Calculated properties

compound  method  distance to the nearest Co atom (at the easiest hop's saddle) [Å]  height above the clean surface's outermost atom (at the easiest hop's saddle) [Å]  Bader charge (at the easiest hop's saddle) [e]  magnitude of its Hirshfeld spin moment (at the easiest hop's saddle) [μB]
single In adatom on the Co(0001) surface  RPBE  2.73  2.40  0.36  0.13